Simulation summary

* antimony selenoiodide (space group Pnma): HSE06@PBE theoretical smallest direct gap 2.056 eV
* HfZrS2Se2 (space group Cm): rVV10 bulk modulus 37 GPa
* NiAuAgIn2 (space group P3m1), -2% uniaxial strain along [11-20]: GGA-PBEsol density of states within about 0.2 eV of the Fermi level 0.470 states/eV per atom, energy relative to the unstrained cell 0.810 meV/atom, uniaxial stress, positive in tension -0.457 GPa
* DyAgCu4 (space group F-43m), -2% biaxial strain in the (111) plane: r²SCAN net moment 0.8 μB/atom; vs observed: unstrained DyAgCu4 (AuBe5 type, F-43m): saturation moment per atom 1.47 μB (polycrystal, 4.2 K, extrapolated to infinite field, Faraday magnetization)
* ScBr2I (space group C2/m), -1.2% biaxial strain in the (001) plane: DFT-LDA theoretical smallest direct gap 2.442 eV
* rock-salt NaCl (space group Fm-3m), +2.25% biaxial strain in the (110) plane, other dimensions held: DFT-LDA hole mass (harmonic mean over directions) 1.320 m_e, energy relative to the unstrained cell 4.785 meV/atom, mean in-plane stress, positive in tension 1.536 GPa
* SrPd2In (space group Pmma), -2% biaxial strain in the (001) plane: PET-MAD-S 1.6 (machine-learned potential) energy relative to the unstrained cell 6.751 meV/atom, mean in-plane stress, positive in tension -2.439 GPa
* Ta3ReS6Se2 (space group Imm2), -3% biaxial strain in the (010) plane: rVV10 density of states within about 0.4 eV of the Fermi level 0.366 states/eV per atom, energy relative to the unstrained cell 27.10 meV/atom, mean in-plane stress, positive in tension -7.342 GPa
* Hf5ZrMnZn5 (space group Imm2): HSE theoretical band gap 0.0 eV
* Cr3Ni (space group Pm-3n), -1% biaxial strain in the (001) plane: r²SCAN reflectance at 589 nm 70.92 %, refractive index at 589 nm 3.568, extinction coefficient at 589 nm 5.311, refractive index at 193 nm 0.809, extinction coefficient at 193 nm 2.518
* RbLuTe2 (space group P63/mmc): CAM-B3LYP+SOC lowest optical phonon at the zone centre (negative if imaginary) 24.30 cm⁻¹
* Hf2Nb3Te4 (space group Cm): optPBE-vdW density of states within about 0.2 eV of the Fermi level 0.447 states/eV per atom